spinel MgRh₂O₄ by a photodiode's simulation (drift-diffusion, with HSE06's gap and AMSET on r2SCAN's bands) → photodiode bandwidth 7.71 GHz, bandwidth-efficiency product 7.71 GHz, saturation current density 442.5 A/cm², quantum efficiency at 355 nm 100 %
BaNiO₂ (space group Cmcm, no. 63), wavelength: 430, thickness: 400, diameter: 20, bias: 0.8, gap: HSE06, bands: semilocal, shift: -0.16 by a photodiode's simulation (drift-diffusion from r2SCAN+U and HSE06, with an input set by hand) (remark: with an input set by hand) → photodiode bandwidth 2.35 GHz, quantum efficiency at 430 nm 71 %, bandwidth-efficiency product 1.67 GHz, saturation current density 2464.8 A/cm²
Sr₂Ca(BO₃)₂ (space group C2/c, no. 15), wavelength: 213, thickness: 1000, diameter: 30, bias: 2, gap: HSE06, bands: semilocal by a photodiode's simulation (drift-diffusion, with HSE06's gap and AMSET on r2SCAN's bands) (remark: for evenly absorbed light, since the calculation absorbs none) → photodiode bandwidth 1.21 GHz, saturation current density 509.0 A/cm²
24R-silicon carbide (space group R3m, no. 160) by a photodiode's simulation (drift-diffusion, with HSE06's gap and AMSET on r2SCAN's bands) (remark: for evenly absorbed light, since the calculation absorbs none) → photodiode bandwidth 14.32 GHz, saturation current density 2528.7 A/cm²
Bi4O7 (space group P-1) by a photodiode's simulation (drift-diffusion, with HSE06's gap and AMSET on r2SCAN's bands) (remark: for evenly absorbed light, since the calculation absorbs none) → photodiode bandwidth 1.00 GHz, saturation current density 913.6 A/cm²
Ge₂MoO₅ (space group P2₁/c, no. 14), wavelength: 248, thickness: 2000, diameter: 50, bias: 3, gap: HSE06, bands: semilocal by a photodiode's simulation (drift-diffusion, with HSE06's gap and AMSET on r2SCAN's bands) → photodiode bandwidth 0.14 GHz, quantum efficiency at 248 nm 100 %, bandwidth-efficiency product 0.14 GHz, saturation current density 9.1 A/cm²
CsPbI₃ (cesium lead triiodide) (space group Pnma, no. 62) by a photodiode's simulation (drift-diffusion, with HSE06's gap and AMSET on r2SCAN's bands) → photodiode bandwidth 0.50 GHz, bandwidth-efficiency product 0.50 GHz, saturation current density 38.4 A/cm², quantum efficiency at 355 nm 100 %
PbS₃ (space group P2₁/m, no. 11), wavelength: 400, thickness: 2500, diameter: 30, bias: 5, gap: HSE06, bands: semilocal by a photodiode's simulation (drift-diffusion, with HSE06's gap and AMSET on r2SCAN's bands) → photodiode bandwidth 0.70 GHz, quantum efficiency at 400 nm 100 %, bandwidth-efficiency product 0.70 GHz, saturation current density 97.5 A/cm²
Al₂SnCl₈ (tin(II) tetrachloroaluminate) (space group C2/c, no. 15) by a photodiode's simulation (drift-diffusion, with HSE06's gap and AMSET on r2SCAN's bands) → photodiode bandwidth 0.0772 GHz, bandwidth-efficiency product 0.08 GHz, saturation current density 8.5 A/cm², quantum efficiency at 193 nm 100 %
inverse spinel zinc orthostannate (space group Imma, no. 74) by a photodiode's simulation (drift-diffusion, with HSE06's gap and AMSET on r2SCAN's bands) → photodiode bandwidth 10.21 GHz, bandwidth-efficiency product 10.21 GHz, saturation current density 538.5 A/cm², quantum efficiency at 193 nm 100 %
Sr₃Al₂N₄ (space group Pnna, no. 52) by a photodiode's simulation (drift-diffusion, with HSE06's gap and AMSET on r2SCAN's bands) → photodiode bandwidth 0.16 GHz, bandwidth-efficiency product 0.11 GHz, saturation current density 76.0 A/cm², quantum efficiency at 355 nm 67 %
Ba₄Bi₂O (space group I4mm, no. 107) by a photodiode's simulation (drift-diffusion, with HSE06's gap and carriers and r2SCAN+rVV10's spectrum) → photodiode bandwidth 7.31 GHz, bandwidth-efficiency product 7.31 GHz, saturation current density 748.4 A/cm², quantum efficiency at 850 nm 100 %
Sm2Si2O7 (space group P21/c), wavelength: 193, thickness: 2000, diameter: 50, bias: 3, gap: HSE06, bands: semilocal, electron mobility: 19 by a photodiode's simulation (drift-diffusion from r2SCAN and HSE06, with an input set by hand) (remark: with an input set by hand; for evenly absorbed light, since the calculation absorbs none) → photodiode bandwidth 0.22 GHz, saturation current density 73.9 A/cm²
LiBa4CuO4(CO3)2 (space group I-42m) by a photodiode's simulation (drift-diffusion, with HSE06's gap and AMSET on r2SCAN's bands) → photodiode bandwidth 0.16 GHz, bandwidth-efficiency product 0.06 GHz, saturation current density 60.3 A/cm², quantum efficiency at 355 nm 34 %
MgIn₂SnN₄ (space group I4̄2m, no. 121) by a photodiode's simulation (drift-diffusion, with HSE06's gap and carriers and r2SCAN's spectrum) → photodiode bandwidth 47.14 GHz, bandwidth-efficiency product 39.93 GHz, saturation current density 14715.4 A/cm²
RbAgZrS3 (space group P21/m) by a photodiode's simulation (drift-diffusion, with HSE06's gap and carriers and r2SCAN+rVV10's spectrum) (remark: for evenly absorbed light, since the calculation absorbs none) → photodiode bandwidth 1.39 GHz, saturation current density 390.2 A/cm²
BaBi₂O₄ (space group C2/m, no. 12) by a photodiode's simulation (drift-diffusion, with HSE06's gap and AMSET on r2SCAN's bands) → photodiode bandwidth 1.34 GHz, bandwidth-efficiency product 1.34 GHz, saturation current density 270.5 A/cm², quantum efficiency at 266 nm 100 %
ilmenite cadmium metastannate (space group R3̄, no. 148) by a photodiode's simulation (drift-diffusion, with HSE06's gap and AMSET on r2SCAN's bands) → photodiode bandwidth 5.63 GHz, bandwidth-efficiency product 1.01 GHz, saturation current density 2322.2 A/cm²
Zn₂VN₃ (space group Cmc2₁, no. 36), wavelength: 405, thickness: 400, diameter: 20, bias: 0.8, gap: HSE06, bands: semilocal, electron mobility: 15 by a photodiode's simulation (drift-diffusion from r2SCAN and HSE06, with an input set by hand) (remark: with an input set by hand) → photodiode bandwidth 16.80 GHz, quantum efficiency at 405 nm 89 %, bandwidth-efficiency product 14.88 GHz, saturation current density 5713.7 A/cm²
KSb2Se4 (space group P-1), wavelength: 780, thickness: 2500, diameter: 30, bias: 5, gap: HSE06, bands: semilocal, hole mobility: 5, permittivity: 16 by a photodiode's simulation (drift-diffusion from r2SCAN+rVV10 and HSE06, with an input set by hand) (remark: with an input set by hand; for evenly absorbed light, since the calculation absorbs none) → photodiode bandwidth 0.33 GHz, saturation current density 89.4 A/cm²
Zr₃GeO₈ (space group I4̄2m, no. 121) by a photodiode's simulation (drift-diffusion, with HSE06's gap and AMSET on r2SCAN's bands) → photodiode bandwidth 3.40 GHz, bandwidth-efficiency product 3.40 GHz, saturation current density 1060.2 A/cm², quantum efficiency at 193 nm 100 %
BiRhS (space group P2₁3, no. 198) by a photodiode's simulation (drift-diffusion, with HSE06's gap and carriers and r2SCAN+rVV10's spectrum) → photodiode bandwidth 10.87 GHz, bandwidth-efficiency product 10.87 GHz, saturation current density 1630.8 A/cm², quantum efficiency at 850 nm 100 %
Cs₂Cu₂ZrSe₄ (space group C222, no. 21) by a photodiode's simulation (drift-diffusion, with HSE06's gap and carriers and r2SCAN+rVV10's spectrum) (remark: for evenly absorbed light, since the calculation absorbs none) → photodiode bandwidth 2.84 GHz, saturation current density 916.8 A/cm²
rock-salt barium monoxide by a photodiode's simulation (drift-diffusion, with HSE06's gap and AMSET on r2SCAN's bands) → photodiode bandwidth 1.61 GHz, bandwidth-efficiency product 1.61 GHz, saturation current density 584.8 A/cm², quantum efficiency at 193 nm 100 %